formula & space group & case & method & strain energy per atom [meV/atom] & shear stress [GPa] \\
\hline
ordered In$_{0.5}$Ga$_{0.5}$P & #156 & +1.5% [11$\bar{2}$0]/[1$\bar{1}$00] shear strain & CHGNet 0.3.0+D3(BJ) (machine-learned potential) & 0.101 & 0.121 \\
LaYN$_2$ & #12 & +2.25% [010]/[001] shear strain & GGA-PBEsol & 2.373 & 2.070 \\